{"formula": "4H-silicon carbide", "sg": "P63mc, no. 186", "case": "Y_C, 4H polytype, quasi-cubic (k) C site, charge +2, 1 unpaired electron, Y relaxed off the site", "xc": "r²SCAN + T-matrix", "remark": "not checked against measurements; the defect's scattering is probably a little low; a weak resonance can come from the cell's size; leaves out scattering by the defect's spin or reorientation", "phonon-scattering resonance frequency f_res [THz]": 2.8}